Calculated properties

r2SCAN run on interstitial H at the coincidence interface of Si-terminated NiSi2(111) with Ti-terminated TiN(111), most stable interstitial site, one solute atom per 0.88 nm², matched at 7:12 surface cells, rotated by 10.9°, TiN strained by -2.8% and -2.8% (remark: not checked against measurements; an idealized interface, with no sites tried inside the TiN) finished: ΔE_seg (bulk interstitial reference in NiSi₂, negative = segregation favored) = -2.06 eV